First-principles data

compound; symmetry; case; theory; result
TiTaV2Ge2; P4mm; Zr substituting for Ta, 1 in 4; DFT-LDA; mean density of states in a window of roughly ±0.4 eV centred on EF 0.541 states/eV per atom
Ti8C5; R-3m; substitutional Zr on the Ti site (4-fold site), 3.12% Zr; mTASK; mean density of states in a window of roughly ±0.4 eV centred on EF 0.415 states/eV per atom
Ba2CuGa3Al4; P-4m2; neutral Ga vacancy (5-fold site), 30-atom cell; HSE06 hybrid DFT; mean density of states in a window of roughly ±0.4 eV centred on EF 0.302 states/eV per atom
FeNi6Ge; P4/mmm; neutral Ge vacancy, 32-atom cell; GGA-PBEsol; "mean density of states in a window of roughly ±0.4 eV centred on EF 0.880 states/eV per atom; spin polarization near the Fermi level -34.79 %; cell spin magnetic moment 22.3 μB; highest spin magnetic moment among all atomic sites 2.867 μB"
LaIn2Sn; P4/mmm; Sr substituting for La, 1 in 8; HSEsol; mean density of states in a window of roughly ±0.4 eV centred on EF 0.413 states/eV per atom
Mg3AgZn8; P3m1; neutral Zn vacancy (site 2 of 4), 36-atom cell; HSEsol; mean density of states in a window of roughly ±0.4 eV centred on EF 0.204 states/eV per atom
CaPt2ZnSi; P4/nmm; neutral Ca vacancy, 30-atom cell; GGA-PBEsol; mean density of states in a window of roughly ±0.4 eV centred on EF 0.434 states/eV per atom
HfPd2Ag; P4/mmm; -; r2SCAN+D3(BJ)-ATM+SOC; mean density of states in a window of roughly ±0.4 eV centred on EF 0.330 states/eV per atom
Zr4O; R-3; neutral Zr vacancy (14-fold site), 30-atom cell; GGA-PBEsol; mean density of states in a window of roughly ±0.4 eV centred on EF 0.792 states/eV per atom
Sr3Pd7Al2; C2/m; neutral Al-on-Sr antisite (16-fold site), 36-atom cell; v2-sregTM; mean density of states in a window of roughly ±0.4 eV centred on EF 0.396 states/eV per atom
La3Pt2Zn4; C2/m; neutral La self-interstitial, 27-atom cell; N12; mean density of states in a window of roughly ±0.4 eV centred on EF 0.791 states/eV per atom
ScNi2Ga; Fm-3m; -; HSE06 hybrid DFT; mean density of states in a window of roughly ±0.4 eV centred on EF 0.456 states/eV per atom
Ca2PdAu; P4/mmm; substitutional Cd on the Ca site, 1 in 16; HSE03; mean density of states in a window of roughly ±0.4 eV centred on EF 0.371 states/eV per atom
RhCoNiAl3; P3m1; substitutional In on the Al site (next to 6 Al, 3 Co, 2 Ni and 3 Rh), 11.1% In; r2SCAN meta-GGA; "mean density of states in a window of roughly ±0.4 eV centred on EF 0.308 states/eV per atom; spin polarization near the Fermi level 25.70 %; cell spin magnetic moment 4.359 μB; highest spin magnetic moment among all atomic sites 1.153 μB"
Ti2Ni3; C2/m; -; r2SCAN meta-GGA; mean density of states in a window of roughly ±0.4 eV centred on EF 0.804 states/eV per atom
BaIn4Ge2; P4_2/mnm; -; r2SCAN+SOC; mean density of states in a window of roughly ±0.4 eV centred on EF 0.449 states/eV per atom